DFT results

| compound | case | theory | remark | result |
|---|---|---|---|---|
| chlorinated m-HfO2(-111) with 2.3 terminal Cl and 6.9 bridging Cl per nm² | one impact of a neutral 50 eV Ar atom, incident along the normal, aimed at a point 0.1 Å from the highest Hf atom, on a line that passes 0.10 Å from Hf at the top and 1.27 Å from O 1.5 Å below the top, slab at 0 K, at the moment of the greatest force on the projectile | r2SCAN molecular dynamics | one trajectory, not a mean | total force on the impinging particle 128.6 eV/Å; instantaneous distance of the projectile from the nearest hafnium atom 1.41 Å; projectile depth coordinate measured from the host's highest atom (positive into the solid) -1.31 Å; projectile's kinetic energy 2.07 eV |
| clean (100) surface of TiN | one impact of a neutral 35 eV Ar atom, incident along the normal, aimed at a point 0.1 Å from the highest Ti atom, on a line that passes 0.10 Å from Ti 0.2 Å below the top and 0.10 Å from N 2.2 Å below the top, slab at 0 K, at the moment of the greatest force on the projectile | r2SCAN molecular dynamics | one trajectory, not a mean | total force on the impinging particle 73.3 eV/Å; instantaneous distance of the projectile from the nearest titanium atom 1.43 Å; projectile depth coordinate measured from the host's highest atom (positive into the solid) -1.13 Å; projectile's kinetic energy 7.48 eV |